Simulation summary

- Ba3Pb2O7 in I4/mmm: PET-OMat-S (machine-learned potential) lowest optical phonon at the zone centre (negative if imaginary) 43.99 cm⁻¹
- CaPd2As2 in I4/mmm, -3% biaxial strain in the (001) plane: r²SCAN lowest optical phonon at the zone centre (negative if imaginary) 55.09 cm⁻¹
- SnSi3 in Fmm2, [100]–[001] shear strain: +5.4%: PBEsol lowest optical phonon at the zone centre (negative if imaginary) 88.17 cm⁻¹
- Li2TiWO6 in R3: PET-OMAD-S (machine-learned potential) lowest optical phonon at the zone centre (negative if imaginary) 158.1 cm⁻¹
- δ-tungsten mononitride in P-6m2: LDA lowest optical phonon at the zone centre (negative if imaginary) 491.7 cm⁻¹
- Ga2AlSbAs2 in P3m1: LDA lowest optical phonon at the zone centre (negative if imaginary) 49.30 cm⁻¹
- AgCoO2 in R-3m: PBE+U lowest optical phonon at the zone centre (negative if imaginary) 91.19 cm⁻¹
- TiMo in Cmmm: EAM (force field) (remark: doubtful: it relaxed to a cell whose proportions differ from the given one's by over 8%) lowest optical phonon at the zone centre (negative if imaginary) 115.0 cm⁻¹
- Ti2Mo4Co7 in R3m: MACE-MPA-0 (machine-learned potential) lowest optical phonon at the zone centre (negative if imaginary) 77.63 cm⁻¹
- Ag3Cu3Al2 in R-3m: PET-OMat-S (machine-learned potential) lowest optical phonon at the zone centre (negative if imaginary) 52.41 cm⁻¹
- Hf2Ti2CN3 in R3m: PET-OMat-S (machine-learned potential) lowest optical phonon at the zone centre (negative if imaginary) 86.16 cm⁻¹
- tungsten dinitride in P-6m2, +1% uniaxial deformation along [1-100]: r²SCAN lowest optical phonon at the zone centre (negative if imaginary) 558.7 cm⁻¹, mean electronic relative permittivity 13.29, long-wavelength refractive index (mean over directions) 3.646